First-principles data

formula & symmetry & theory & density ρ [g cm⁻³] & decomposition energy (negative if stable) [meV atom⁻¹] & cohesive energy (E$_{coh}$) [eV/atom] \\
\hline
SrZn3Te4 & I-42m & r2SCAN & 4.93 & 174 & 2.67 \\